According to r2SCAN+rVV10, polar orthorhombic (Pca21) ZrO2 with Nd on 6.25% of the cation sites and compensating vacancies on 1.56% of the O sites ((111) film at 0% biaxial strain, one quasi-random Zr30Nd2O63 cell, single domain, axis 1 the long one and 3 along the polarization as counted from fluorite) (remark: not checked against measurements) has an e33 piezoelectric coefficient of -1.67 C/m², an e31 piezoelectric coefficient of -1.51 C/m², an e32 piezoelectric coefficient of -1.90 C/m², an e15 piezoelectric coefficient of -0.24 C/m² and an e24 piezoelectric coefficient of 0.71 C/m². According to r2SCAN+rVV10, polar orthorhombic Hf$_{0.5}$Zr$_{0.5}$O$_{2}$ (space group 29) with cation-site Cd at 9.38% and compensating O vacancies on 4.69% of the O sublattice (zero external stress, one Zr$_{15}$Hf$_{14}$Cd$_{3}$O$_{61}$ SQS supercell, one domain, index 1 for the long axis and 3 for the polar axis, pointing along P relative to fluorite) (remark: not checked against measurements; the polar phase is strongly distorted; a more distorted form of the stress-free polar phase is lower; functionals disagree widely) has an e33 piezoelectric coefficient of -0.48 C/m².